{"formula": "the gas-phase abstraction Mo(PhMe)2 + OH → Mo(cyclo[C(CH2)CHCHCHCHCH])(PhMe) + H2O", "xc": "PBE0-D3(BJ)//ωB97X-D3(BJ)", "remark": "the same calculation in ωB97M-V missed its lab check on transition metals' reaction enthalpies", "reaction enthalpy at 298 K [kJ/mol]": -122.6}
{"formula": "sphalerite zinc telluride", "case": "Te vacancy (V_Te), net spin 0 μB at charge +2 and 1 μB at charge +1", "xc": "DD-r2SCAN", "remark": "one charge is never the lowest (negative U)", "mass-weighted displacement ΔQ between the charge states (+2/+1) [amu^½ Å]": 8.92, "largest displacement of an atom between the charge states (+2/+1) [Å]": 0.98}
{"formula": "bare Cu(111) surface", "case": "surface Cu atom (bonded to 9 Cu, and to 2 C of the adsorbate; 0.1 Å above the adsorbate-free surface's top heavy atom; one of 2 alike) beside intact adsorbed C2H2, coverage 1.14 per nm²", "xc": "r2SCAN+rVV10", "shortest bond length Cu-Cu [Å]": 2.44, "longest bond length Cu-Cu [Å]": 2.77, "shortest bond length Cu-C (to the adsorbate) [Å]": 2.08, "longest bond length Cu-C (to the adsorbate) [Å]": 2.09}
{"formula": "wurtzite AlN", "sg": "P63mc", "case": "K on Al's site, charge +1, spin 3/2, about C3v symmetry, nucleus: Al with 4 N at 1.86 to 1.89 Å, 1.89 Å from the atom with the most spin, mean of 6 alike", "xc": "PBEsol on HSE06 geometries", "remark": "a state with opposed spins is lower; the ground state is unsure; the isotropic part lacks core polarization", "isotropic ²⁷Al hyperfine coupling a [MHz]": -7.16, "axial ²⁷Al hyperfine coupling b (A∥ = a + 2b) [MHz]": 0.19}
{"formula": "Al vacancy near the interface of pseudomorphic Al₀.₂₅Ga₀.₇₅N on GaN(0001)", "case": "1.0 Å into the Al0.25Ga0.75N from interface 2, the N face, (000-1), of GaN against Al0.25Ga0.75N, at a site bonded to 4 N", "xc": "DFT-HSE06", "remark": "one site in one model; a broken-symmetry spin state", "net spin moment (charge state +1) [μB]": 0.00, "shortest distance across the vacancy, N-N (charge state +1) [Å]": 3.58, "largest Hirshfeld spin of one atom, on N (charge state +1) [μB]": -0.76}
{"formula": "bare CoSi2(111), ending in a Si-Co-Si trilayer", "case": "surface Si atom (bonded to 3 Co and 2 Si, and to Si of the adsorbate; level with the adsorbate-free surface's top heavy atom) beside reacted SiBr4 (split into Br2Si (on Co and Si) and 2 × Br (on Co and Si)), coverage 0.91 per nm²", "xc": "r2SCAN on r2SCAN+rVV10 geometries", "remark": "other products may be lower", "Bader charge of Si (ground state) [e]": 0.45, "Bader charge of Si (with the core hole, counting its charge) [e]": -0.57}
{"formula": "Cl/Si₀.₅Ge₀.₅(100)-(2×1) at a coverage of one Cl on each dimer atom", "case": "etch step (*Ge)2SiCl2 → the surface without it + SiCl2(g) (SiCl2 leaving; once the site has reacted with 1 HCl), at the Si that starts bonded to Cl at 2.05, Cl at 2.07, Ge at 2.40 and Ge at 2.41 Å, whose 2.41 Å bond breaks, whose 2.40 Å bond breaks, 1.22 nm² cell", "xc": "r2SCAN+rVV10", "remark": "this method missed its lab check on barriers; includes the strain of a crowded layer; one random arrangement of the alloy; the saddle may be that of another motion", "activation barrier [eV]": 1.79, "reverse barrier (from an intermediate) [eV]": 0.05, "overall barrier (largest rise from any state to a later one, desorption included) [eV]": 2.52}
{"formula": "InP (F-43m) with Hg on 6.25% of the In sites (1.2×10²¹ cm⁻³)", "case": "periodic array of neutral dopants, at the undoped r2SCAN+rVV10 lattice, no spin-orbit coupling", "xc": "DFT-r2SCAN", "remark": "not checked against measurements", "Fermi level below the valence band edge (undoped host with as many holes in jellium) [eV]": 0.271}
{"formula": "hydroxylated α-Al₂O₃(0001) slab carrying 15.3 bridging OH groups per square nanometre", "case": "reaction O-Ta(NtBu)(NEt2)2* + H2O → O-Ta(NtBu)(NEt2)(OH)* + HNEt2 (co-reactant's ligand exchange; following O-H* + Ta(NtBu)(NEt2)3 → O-Ta(NtBu)(NEt2)2* + HNEt2; the grafted Ta is bonded to one O and two OH of the surface), 1.37 nm² cell", "xc": "r2SCAN+rVV10", "remark": "not checked against measurements; includes a rearrangement of the surface", "adsorption energy before reaction (negative if bound) [eV]": -0.79}
{"formula": "a single Mo adatom at an A step (with a square microfacet) of Pd(111)", "xc": "transition-state theory on r2SCAN+rVV10 with PBEsol's prefactor", "remark": "this method missed its lab check on barriers; the adatom is metastable, as it's lower once it enters or rearranges the surface; functionals disagree on its spin; the slab's magnetism may be an artefact", "rate per path of descending the step by a hop (25 °C) [s⁻¹]": 0.20, "rate per path of descending the step by a hop (100 °C) [s⁻¹]": 96, "rate per path of descending the step by a hop (250 °C) [s⁻¹]": 110000, "rate per path of descending the step by a hop (400 °C) [s⁻¹]": 5.4e+06}
{"formula": "ZrF₄ in its bulk form", "sg": "C2/c", "case": "etch reaction ZrF4(s) + CH3COOH(g) → ZrF3(CH3COO)(g) + HF(g)", "xc": "rev-vdW-DF2//r2SCAN+rVV10", "remark": "only r2SCAN+rVV10 has a lab check's verdict", "overall reaction energy per atom removed [eV]": 2.06}
{"formula": "α-quartz SiO2", "sg": "P3221", "case": "Al on Si's site next to As on Si's site, net spin 0 μB at charge 0 and 1 μB at charge -1", "xc": "HSE06 + one-dimensional multiphonon theory", "remark": "one charge is never the lowest (negative U); near or past the s-wave limit, so it only shows fast capture; such values missed their lab check badly, and real capture can be far faster", "direct multiphonon capture cross-section at 300 K (electron capture at charge 0) [cm²]": 2e-13, "direct multiphonon capture cross-section at 150 K (electron capture at charge 0) [cm²]": 3e-13, "direct multiphonon capture cross-section at 450 K (electron capture at charge 0) [cm²]": 1.5e-13, "direct multiphonon capture coefficient at 300 K (electron capture at charge 0) [cm³/s]": 3.4e-06, "activation energy of the capture cross-section near 300 K (electron capture at charge 0) [eV]": -0.02}
{"formula": "wurtzite-type ZnS with magnesium substituted on 25% of the cation sites", "case": "stress-free, one quasi-random Zn36Mg12S48 cell, lowest unconstrained path found for polarization reversal in 48 formula units", "xc": "r2SCAN+rVV10", "volume per cation site (at the transition state) [Å³]": 41.14, "c/a ratio (at the transition state)": 1.630, "calculated band gap (at the transition state) [eV]": 2.91}
{"formula": "diffusion of the pair of substitutional Cu and a vacancy on Ni sites in bulk CsCl-type NiAl", "xc": "DFT-PBEsol", "remark": "not checked against measurements", "migration barrier [eV]": 2.67}
{"formula": "the reaction CH3CH2CH3* → CH3CH2CH2* + H* on Si-terminated ZrSi2(021) (axes c < a < b)", "xc": "harmonic transition-state theory on rev-vdW-DF2", "remark": "this method missed its lab check on barriers; the barrier may be too low, as DFT didn't follow the whole path", "log10 of the forward rate constant in s⁻¹ (200 °C)": -0.6, "log10 of the forward rate constant in s⁻¹ (300 °C)": 1.5, "log10 of the forward rate constant in s⁻¹ (400 °C)": 3.0, "log10 of the backward rate constant in s⁻¹ (300 °C, per site at unit coverages)": -4.5, "log10 of the reaction probability per collision from the gas (300 °C)": -11.3}
{"formula": "heavily Se-doped In₂O₃ (Ia-3) with 2.08% substitution on the O sublattice (9.5×10²⁰ cm⁻³)", "case": "periodic array of neutral dopants, at the undoped r2SCAN lattice, no spin-orbit coupling", "xc": "LAK on r2SCAN geometries", "remark": "not checked against measurements", "calculated band gap of the undoped host [eV]": 1.913}
{"formula": "gas-phase ion-pair formation e⁻ + AlH(NMe2)2 → AlH(NMe2)⁻ + NMe2⁺ (rearranged) + e⁻", "xc": "CCSD(T)//ωB97X-D3(BJ)", "remark": "not checked against measurements", "thermochemical threshold energy at 0 K [eV]": 8.60}
{"formula": "decomposition HCOOH* → HCO* + OH* at 1.2 PhEt nm⁻² precoverage on Mo(321)", "case": "1.67 nm² cell, PhEt: ethylbenzene", "xc": "harmonic transition-state theory on r2SCAN+rVV10//rev-vdW-DF2", "remark": "the same calculation in rev-vdW-DF2 missed its lab check on clean surfaces' barriers; any barrier to entering the layer is left out", "log10 of the reaction probability per collision from the gas (300 °C, if the layer doesn't block it)": 0.0}
{"formula": "tungstenite (tungsten disulphide)", "sg": "P6₃/mmc", "case": "complex formed by a substitutional Ta impurity at the W site and a substitutional N impurity at the S site (Ta_W–N_S), 2H polytype, at the measured lattice, charge 0, Cs symmetry, local vibrational mode: the highest of 4", "xc": "RPBE", "harmonic wavenumber [cm-1]": 614}
{"formula": "La-doped polar orthorhombic Hf₀.₇₅Zr₀.₂₅O₂ (Pca2₁) with La on 6.25% of cation sites and charge-compensating vacancies on 1.56% of O sites", "case": "stress-free, one quasi-random Hf23Zr7La2O63 cell, uniform polarization reversal with oxygen crossing the cation planes, through Pbcm", "xc": "r2SCAN+rVV10", "remark": "not checked against measurements", "switching barrier [meV per formula unit]": 144.7, "energy of the reversed state relative to the start, with the dopants left in place [meV per formula unit]": 4.8, "spontaneous polarization (half the charge switched along c) [μC/cm²]": 65.9}
{"formula": "hexagonal La2O3", "sg": "P-3m1", "case": "Hf on La's site next to a vacancy of O, charge 0, spin 1/2, on the O site with 4 La at a mean 2.39 Å, about Cs symmetry, nucleus: La with 6 O at 2.37 to 2.79 Å, with the most spin, mean of 2 alike", "xc": "DD-PBE0 on HSE06 geometries", "remark": "this charge is never the stable one", "net spin on the atom (in its Voronoi cell) [electrons]": 0.131}
{"formula": "an extra Zn atom in amorphous Ta39Al14N47", "case": "relaxed from the largest voids, mean over sites", "xc": "DFT-r2SCAN", "remark": "this method missed its lab check; a learned potential made the glass; other atoms move most in some hops; the glass settled further at some sites; single hops understate the barrier to diffusion", "barrier of the easiest single hop [eV]": 1.16, "solution energy at the easiest hop's saddle (against bulk Zn) [eV]": 2.99}
{"formula": "polar orthorhombic (Pca21) HfO2 with Sn on 6.25% of the cation sites", "case": "clamped to the polar phase's (111) plane at +2% biaxial strain, in its own lowest orientation, one quasi-random Hf30Sn2O64 cell", "xc": "HSE06 on r2SCAN+rVV10 geometries", "remark": "not checked against measurements", "highest filled level relative to the polar Pca21 film's (aligned at the anions) [eV]": 0.00, "lowest empty level relative to the polar Pca21 film's (aligned at the anions) [eV]": 0.00}
{"formula": "pristine W(110)", "case": "band of the C-H stretch of CH3 bonded to Si and W (mixed with the antisymmetric C-H stretch of CH3 bonded to N; the higher in wavenumber of 2 such; 2 modes per cell) at the reacting site after the step SiMe3(NMe2) → SiMe3* + NMe2*, 1.1 nm² cell", "xc": "r2SCAN+rVV10", "remark": "such values missed their lab check in r2SCAN+rVV10; the product may have lower forms", "harmonic wavenumber (intensity-weighted mean) [cm-1]": 3023, "anharmonic wavenumber (Morse estimate) [cm-1]": 2891, "harmonic wavenumber with D in place of H [cm-1]": 2193}
{"formula": "gas-phase oxidative addition of SiH₄ to Pt(CH₂CHCH₂)₂ to form PtH(CH₂CHCH₂)₂(SiH₃)", "xc": "ωB97M-V//ωB97X-D3(BJ)", "Eckart tunneling factor at the highest transition state (100 °C)": 1, "Eckart tunneling factor at the highest transition state (200 °C)": 1, "Eckart tunneling factor at the highest transition state (300 °C)": 1, "Eckart tunneling factor at the highest transition state (400 °C)": 1}
{"formula": "otherwise uncovered (101̄0) surface of InN", "case": "reaction In(CH3)3(g) + NH2* → NH(In(CH3)2)* + CH4(g) (exchange with a surface group; the two bonds swap partners) at a surface In atom, a neighbouring N bears H, 1.61 nm² cell", "xc": "r2SCAN+rVV10", "remark": "other bonds change too; the surface rearranged as it relaxed", "Bader charge of the reacting N atom at the transition state [e]": -1.31, "Bader charge of the reacting H atom at the transition state [e]": 0.36, "Bader charge of the reacting In atom at the transition state [e]": 1.38, "Bader charge of the reacting C atom at the transition state [e]": -0.39}
{"formula": "uncharged 180° domain wall in a CuInP2S6-type monolayer of CuSbP2Se6", "case": "started between two rows of mobile ions, two walls per 4 cells", "xc": "r2SCAN+rVV10", "remark": "not checked against measurements; the wall may be at a saddle, and functionals differ widely", "wall energy (negative if stripes are preferred) [meV/Å]": -1.43, "wall width (from the steepest gradient between rows) [Å]": 6.0, "peak polar displacement between the walls as a share of the uniform layer's": 0.97}
{"formula": "underdense amorphous InGaZnO₄ of density 5.24 g/cm³", "case": "In atom (neighbours O at 2.12, 2.12, 2.15, 2.16 and 2.23 Å; nearest metal Zn at 3.19 Å; 3.91 Å from the defect) at an O vacancy with one H 3.8 Å away (charge 0; as H on metal; the missing O was bonded to 1 In and 2 Zn; the metals nearest to the vacant site are Zn at 1.8 Å, In at 1.9 Å, Zn at 2.1 Å, Zn at 2.5 Å and Zn at 3.2 Å)", "xc": "LAK on r2SCAN geometries", "remark": "not checked against measurements; a learned potential made the glass; the isotropic part lacks core polarization; this form is never the stable one in HSE06", "isotropic ¹¹⁵In hyperfine coupling [MHz]": 56.4, "principal ¹¹⁵In hyperfine value (smallest in size) [MHz]": 54.4, "principal ¹¹⁵In hyperfine value (middle in size) [MHz]": 54.6, "principal ¹¹⁵In hyperfine value (largest in size) [MHz]": 60.1}
{"formula": "gas-phase reaction Hf(N(CH3)2)3Cp + Si(NH2)4 → Hf(N(CH3)2)3(NH2) + Si(NH2)3(cyclo[CHCHCHCHCH])", "case": "second reactant: a molecular model of an amino group; surface modeled: silicon nitride", "xc": "ωB97M-V//ωB97X-D3(BJ)", "remark": "not checked against measurements", "reaction enthalpy at 298 K [kJ/mol]": 136.4, "Gibbs energy of reaction at 100 °C and 1 bar [kJ/mol]": 111.9, "Gibbs energy of reaction at 200 °C and 1 bar [kJ/mol]": 106.1, "Gibbs energy of reaction at 300 °C and 1 bar [kJ/mol]": 100.3, "Gibbs energy of reaction at 400 °C and 1 bar [kJ/mol]": 94.6}
{"formula": "SiH₃N(CH₃)₂ adsorbed on the Br-precovered (6.4 nm⁻²), Si-terminated (112) surface of tetragonal WSi₂", "case": "1.24 nm² cell", "xc": "rev-vdW-DF2", "remark": "this method missed its lab check on clean surfaces; the surface itself rearranges; the layer has a lower arrangement that the search missed", "adsorption energy (negative if bound) [eV]": -0.42}
{"formula": "Mo3Si", "sg": "Pm-3n", "case": "B trapped at a vacancy of Mo, B next to 2 Si and 6 Mo, including the vacancy's formation, B taken from B2H6 with release of H2, removed Mo referred to the pure element", "xc": "RPBE on rescaled r2SCAN geometries", "remark": "not checked against measurements", "solution energy (without zero-point energy) [eV]": 2.29, "solution energy (with zero-point energy from r2SCAN) [eV]": 1.93}
{"formula": "free-standing (011) slab of polar orthorhombic (Pca21) Hf₀.₅Zr₀.₅O₂ with 8 cation layers", "case": "polar axis c, Hf and Zr in alternate planes, with 3 × (O added as a peroxide) on each face per 37 Å² cell", "xc": "PBEsol on r2SCAN+rVV10 geometries", "remark": "not checked against measurements", "energy of the crystal that it was cut from relative to the bulk monoclinic (P21/c) phase [meV per cation]": 55.2, "vacuum level at the polarization's positive face minus that at its negative face [eV]": -1.06}